First-principles data

* amorphous Al2O3 with 7.2 OH per nm², reaction O-H* + MoO2Cl2 → O-MoO2Cl* + HCl at a full inhibitor layer of butyltrihydroxysilane (bound by Si(nBu)(OH)3 + OH* → SiC4H11O3* + H2O; 3.6 per nm²), 1.11 nm² cell, gas at 10 Pa: transition-state theory on rev-vdW-DF2//r2SCAN+rVV10 (remark: not checked against measurements; from a constrained structure, not a true saddle; one patch of a glass that a learned potential made; the separated products may be too high; the slab has a lower form; with estimated vibrations) log10 of the net rate per site in s⁻¹, ignoring competing reactions (250 °C) -6.0, log10 of the net rate per site in s⁻¹, ignoring competing reactions (400 °C) -4.7, log10 of the net rate per site in s⁻¹, ignoring competing reactions (550 °C) -3.8
* Si-decorated bcc Mo Σ11(332)[1-10] symmetric tilt GB, substitutional at Mo site, 4.3 solute atoms/nm²: LAK + Landauer transport (remark: the same calculation in r2SCAN missed its lab check on pure metals' clean boundaries; the solute changed the boundary's structure; may not be converged) specific resistance added to the clean boundary's 0.118 fΩ m², specific resistance 1.08 fΩ m², mean electron reflection probability 55.4 %, Landauer conductance per area 0.5155 ×10¹⁵ S/m²
* Nb–Nb pair (neutral atoms, isolated), most stable electronic state found within the spin-unrestricted approach: scalar-relativistic ωB97M-V (remark: unlike r2SCAN's) net number of unpaired spins (2 Å apart) 2
* the reaction C2H4* → 2 CH2* on N/Ti-terminated TiN(100): RPBE//rev-vdW-DF2 (remark: not checked against measurements) reaction energy (each species adsorbed separately) 2.26 eV
* amorphous phase of InGaZnO$_{4}$ (270 K/ps quench), Zn atom (bonded to 5 O at 1.88 to 2.24 Å), undefected host, quenched structure no. 1: r2SCAN with semicore states (remark: such values missed their lab check; a learned potential made the glass) quadrupole coupling C_Q of ⁶⁷Zn -23.0 MHz
* diamond cubic silicon, C at a substitutional site complexed with Cr in an interstitial position, charge 0, Cs symmetry, local vibrational mode: the 2nd highest of 2 found about its light atoms: PBEsol at r2SCAN's lattice (remark: further local modes may be missing) harmonic wavenumber (64-site cell, one k-point) 621 cm-1
* bare Ru(10-10), HfCl4 adsorbed, 0.92 nm² cell, gas at 10 Pa: transition-state theory on optB88-vdW//r2SCAN+rVV10 (remark: not checked against measurements; its electronic state is in doubt; r2SCAN+rVV10's magnetism here may be an artefact) log10 of the equilibrium fractional coverage by the intact molecule, ignoring reactions (250 °C) 0.0
* clean W(110) single-crystal surface, ordered monolayer of the sulfonic acid C12H26O3S (R-SO3H → RSO3* + ½ H2, R = dodecyl), 4.04 molecules/nm², 2 per cell: rev-vdW-DF2 (remark: this kind of calculation missed its lab check; such tilts were far too large) mean tilt of the tails from the surface normal 44 degrees
* alpha-germanium, Al at a substitutional site, net charge -1 per defect, number density 1 x 10^20/cm^3, scattering by free charge carriers excluded: r2SCAN + T-matrix and Boltzmann transport (remark: this method missed its lab check on dopants that give free carriers) reduction of the lattice thermal conductivity at 300 K 15 %, added thermal resistivity at 300 K 3.0 m K/kW
* Td-tantalum iridium telluride, r2SCAN-relaxed structure, a < b < c: PBEsol + Boltzmann transport with a constant relaxation time (remark: the same calculation in r2SCAN missed its lab check on Hall coefficients for a constant mean free path; without dispersion, so weakly bound layers or chains may lie too far apart; its Fermi surface is small, so slight doping could change this greatly; a component's sign depends on the scattering that is assumed; so anisotropic that a polycrystal's value can lie far from the mean) ordinary weak-field Hall coefficient at 295 K (negative if electron-like) (field along a) 182 ×10⁻¹⁰ m³/C, ordinary weak-field Hall coefficient at 295 K (negative if electron-like) (field along b) 117 ×10⁻¹⁰ m³/C, ordinary weak-field Hall coefficient at 295 K (negative if electron-like) (field along c) -146 ×10⁻¹⁰ m³/C, ordinary weak-field Hall coefficient at 295 K (negative if electron-like) (averaged over directions) 51.1 ×10⁻¹⁰ m³/C
* electron-impact fragmentation of ZrCl$_{4}$ gas into the cation ZrCl$_{3}$⁺ and the atomic anion Cl⁻: CCSD(T)//ωB97X-D3(BJ) (remark: not checked against measurements) thermochemical threshold energy at 0 K 9.24 eV
* a-Si$_{4}$O$_{5}$N$_{2}$, one He atom, at the migration bottleneck of one glass model, inside a ring with 7 Si, 3 N and 4 O members, centred 2.21 Å from the nearest atom before gas insertion, tightest contact 2.33 Å from guest He to host O: r2SCAN+rVV10 (remark: not checked against measurements; a learned potential made the glass) barrier to permeation (highest point of the easiest path through the glass, relative to the free gas) 0.20 eV, barrier to diffusion (highest point of the easiest path through the glass, relative to the lowest site) 0.23 eV, zero-point correction to the barrier to permeation 0.04 eV
* amorphous In-Ga-Zn oxide (In:Ga:Zn = 2:1:1), Zn atom (bonded to 4 O; 3.98 Å from the defect) at an O vacancy holding one H (charge -1; as H on metal; the missing O was bonded to 3 In and 1 Zn; nearest metals Zn at 1.8 Å, In at 2.2 Å, In at 2.7 Å, In at 2.8 Å and In at 3.4 Å): r²SCAN (remark: such values missed their lab check; a learned potential made the glass; it may ionize in a larger cell; metals trap two of the electrons, and in HSE06 such forms are almost never as stable as charge +1) quadrupole coupling C_Q of ⁶⁷Zn -22.2 MHz, field-gradient asymmetry η 0.72
* gaseous Zr(OH)⁻, triplet, anion of: hydroxozirconium: r2SCAN-D4//ωB97X-D3(BJ) (remark: the singlet is spin-contaminated, so the true gap is probably about twice this) electronic energy of the singlet relative to the triplet 0.14 eV
* disilicon dinitride oxide in No. 36, substitutional S on the O site: DD-RSH-CAM (remark: the host's gap may be too wide) transition level above valence band (+1/0) 1.17 eV, transition level below conduction band (+1/0) 6.93 eV, transition level above valence band (0/-2) 7.18 eV, transition level below conduction band (0/-2) 0.93 eV
* AlCl3 adsorbed on hydroxylated MgO(111), with 13.1 bridging OH per nm², intact molecule, surface coverage 1.09 nm^-2: r2SCAN+rVV10 in VASP (remark: not checked against measurements) adsorption energy (against half a free Al2Cl6 molecule) -2.24 eV
* OH-terminated α-cristobalite SiO$_{2}$(101) bearing 4.9 single Si–OH groups per square nanometer, surface Si atom (bonded to 3 O, and to F of the adsorbate; 1.4 Å below the adsorbate-free surface's top heavy atom) beside reacted F2 (split into F (on Si) and FHO (with OH from the slab, with no bond to the surface)), surface coverage 0.61 nm⁻²: r2SCAN ΔSCF on r2SCAN+rVV10 geometries (remark: its lab check passed, but had no case like this; other products may be lower) core-level Si 2p3/2 binding energy (from the vacuum level of the adsorbate-free surface, calibrated to one measured line) 109.07 eV, core-level Si 2p3/2 binding-energy shift (relative to the substrate's own line) 0.42 eV, initial-state part of the Si 2p3/2 shift (relative to the substrate's own line) 0.17 eV, final-state (screening) part of the Si 2p3/2 shift (relative to the substrate's own line) 0.25 eV
* amorphous mixed oxide of indium, gallium and zinc in the atomic proportions 1:2:1, O atom (bonded to 2 In, 1 Ga and 1 Zn at 1.92 to 2.29 Å), undefected host, quenched structure no. 4: LAK on r2SCAN geometries (remark: such values missed their lab check; a learned potential made the glass) quadrupole coupling C_Q of ¹⁷O 2.60 MHz
* CuCl + N$_{2}$H$_{4}$ → Cu(NH$_{2}$NH) + HCl (gas-phase protonolysis): collision-limit rate theory on CCSD(T)//ωB97X-D3(BJ) (remark: the same calculation in ωB97M-V missed its lab check on rates; no saddle was found, and the real rate may be far lower; the pair may be trapped as a complex) log10 of an upper bound on the rate constant in cm³ molecule⁻¹ s⁻¹ (100 °C, high-pressure limit) -28.7, log10 of an upper bound on the rate constant in cm³ molecule⁻¹ s⁻¹ (200 °C, high-pressure limit) -24.5, log10 of an upper bound on the rate constant in cm³ molecule⁻¹ s⁻¹ (300 °C, high-pressure limit) -21.7, log10 of an upper bound on the rate constant in cm³ molecule⁻¹ s⁻¹ (400 °C, high-pressure limit) -19.7
* amorphous mixed oxide of indium, gallium and zinc in the atomic proportions 2:2:1, O atom (bonded to 1 In, 1 Ga and 1 Zn at 1.82 to 2.16 Å), undefected host, quenched structure no. 1: r²SCAN (remark: such values missed their lab check; a learned potential made the glass) quadrupole coupling C_Q of ¹⁷O 4.36 MHz, field-gradient asymmetry η 0.61
* clean (111) facet of Pt, reaction [C6H15O3Si]* + Ru(tmm)(CO)3 → [C6H15O3Si]Ru(tmm)(CO)2* + CO (Ru(tmm)(CO)3 = tricarbonyl(trimethylenemethane)ruthenium) at a full inhibitor layer of trimethoxy(propyl)silane (bound by Si(nPr)(OMe)3 → SiC6H15O3* + ½ H2; 1.8 per nm²), 1.67 nm² supercell, gas pressure 10 Pa: transition-state theory on r2SCAN+rVV10 (remark: not checked against measurements; an unconfirmed saddle; with estimated vibrations) log10 of the prefactor of the reaction from the adsorbed state in s⁻¹ (250 °C) 11.8, log10 of the rate constant of the reaction from the adsorbed state in s⁻¹ (250 °C) -5.6
* the gas-phase reaction Pt(tfac)2 → Pt(tfac) + tfac, tfac: trifluoroacetylacetonato: a collision-limit estimate on PBE0-D3(BJ) (remark: not checked against measurements) log10 of an upper bound on the high-pressure rate constant in s⁻¹ (200 °C) -28.8, log10 of an upper bound on the high-pressure rate constant in s⁻¹ (300 °C) -19.8, log10 of an upper bound on the high-pressure rate constant in s⁻¹ (400 °C) -13.5
* clean AlN(10-10) surface with an adsorbed Ti_4 cluster, most stable configuration found, no reaction with the surface: HSE06+D3(BJ)//r2SCAN+rVV10 (remark: the same calculation in r2SCAN+rVV10 missed its lab check; the program warned about an electronic state; the flat form isn't level) binding energy per atom against isolated adatoms (positive if bound) 0.34 eV, binding energy per atom against free atoms (positive if bound) 3.89 eV
* hexagonal lanthanum oxide in No. 164, substitutional Al on the La site complexed with an O self-interstitial, most stable geometry for each charge state: HSE06 (remark: the pair may not be bound; not checked against measurements) relaxation volume (charge 0) -2.7 Å³, slope of the formation energy with tensile biaxial strain in the (001) plane (charge 0) 189 meV/%, slope of the formation energy with tensile strain under uniaxial stress along [100] (charge 0, minimum over orientations) -47 meV/%, slope of the formation energy with tensile strain under uniaxial stress along [100] (charge 0, maximum over orientations) 72 meV/%
* the gas-phase protolysis RuCp2 + N2H4 → Ru(NH2NH)Cp + CpH: PBE0-D3(BJ)//ωB97X-D3(BJ) (remark: the same calculation in ωB97M-V missed its lab check on transition metals' reaction enthalpies) reaction enthalpy at 298 K 232.1 kJ/mol
* Si-site Sb at the Σ11 symmetric tilt grain boundary with (113) boundary plane and [1-10] tilt axis in fluorite NiSi$_{2}$, substitutional at a Si site 1.3 Å from the GB plane, one solute per 0.72 nm²: r²SCAN (remark: not checked against measurements) segregation energy from a substitutional site in bulk NiSi2 (negative if bound) -0.96 eV
* the gas-phase dissociative electron attachment e⁻ + C3H6 → CH3CHCH⁻ + H, parent molecule: propene: B2GP-PLYP-D3(BJ)//ωB97X-D3(BJ) (remark: not checked against measurements) thermochemical threshold energy at 0 K 3.99 eV
* solution-phase reaction H$_{2}$O + SiH(GeH$_{3}$)(SiH$_{3}$)$_{2}$ → SiH(OH)(GeH$_{3}$)(SiH$_{3}$) + SiH$_{4}$ (solvent: water), pure water as a continuum only, non-dissociated solutes at 1 mol/L: DLPNO-CCSD(T)/CBS//B3LYP-D4 plus ωB97M-V/SMD solvation (remark: checked against only a few measurements) Gibbs energy of reaction at 25 °C -54.7 kJ/mol
* amorphous indium gallium zinc oxide (In:Ga:Zn = 5:1:6 in atomic ratio) with interstitial hydrogen, averaged over O sites with 3 In + 1 Ga neighbours: r²SCAN (remark: a learned potential made the glass; not checked against measurements) energy relative to the average O site (charge +1) 0.12 eV
* 180° polarization domain wall on (31-40) in wurtzite-structure AlP, kinked IDB*, kink spacing 3½ cells, migrating by kink motion: r2SCAN+rVV10 (remark: this method missed its lab check) expansion across the wall 7 pm
* fluorinated wurtzite ZnO (10-10) surface with an F coverage of 11.9 nm⁻², reaction Zn* + N2H4(g) → Zn(N2H4)* at a top Zn atom (originally bonded to 4 F and 1 O), surface unit cell of 1.34 nm²: rev-vdW-DF2//r2SCAN+rVV10 (remark: not checked against measurements; the surface is metastable, as it has a lower form) reaction energy of the ligand's uptake -1.31 eV
* cobalt in No. 194, loosely packed step along the [1-100] direction on the (0001) facet, unreconstructed monolayer-high steps modeled by a (11-28) vicinal slab with 4.9 Å terraces, mean value for the two steps that alternate, site-averaged over Co having 11 neighbors within a radius of 2.92 Å: PBEsol outward displacement from the bulk site (normal to the vicinal surface) 0.06 Å, mean change in its bond lengths from the bulk -0.2 %, centre of its occupied d states (relative to the Fermi level) -2.22 eV, atomic magnetic moment 1.63 μB